Calculations on an unsupported 5-cation-layer HfO2 (101) slab cleaved from the tetragonal P42/nmc phase (indexed on a 3.6 × 3.6 × 5.2 Å cell, at +1.5% biaxial strain, bare) with r2SCAN+rVV10 (remark: not checked against measurements; it may have no barrier to the lower form; only metastable) yield a cation layer 1–2 spacing (surface layer = 1, avg. of both sides) of 2.852 Å and a cation layer 2–3 spacing (surface layer = 1, avg. of both sides) of 2.877 Å.
Calculations on a free-standing (111) slab of polar orthorhombic (Pca21) ZrO2 with 10 cation layers (polar axis c, bare) with r2SCAN+rVV10 (remark: not checked against measurements) yield a separation of cation layers 1 and 2 (layer 1 at the face with positive polarization charge) of 2.950 Å, a separation of cation layers 2 and 3 (layer 1 at the face with positive polarization charge) of 2.990 Å, a separation of cation layers 3 and 4 (layer 1 at the face with positive polarization charge) of 2.987 Å, a separation of cation layers 4 and 5 (layer 1 at the face with positive polarization charge) of 2.988 Å, a separation of cation layers 5 and 6 (layer 1 at the face with positive polarization charge) of 2.988 Å and a separation of cation layers 6 and 7 (layer 1 at the face with positive polarization charge) of 2.989 Å.
Calculations on a free-standing (001) slab of monoclinic (P21/c) Hf0.5Zr0.5O2 with 2 cation layers (Hf and Zr in alternate planes, with 2 × (O replaced by 2 F) on each face per 27 Å² cell) with r2SCAN+rVV10 (remark: not checked against measurements) yield a cation interlayer distance d_1,2, counted from the higher-vacuum-level face of 2.637 Å.